* trigonal SSeSn (P-3m1), I on the Se site, 1 in 8: PBE+D3(BJ) (remark: doubtful) substitution energy E<sub>sub</sub> -0.10 eV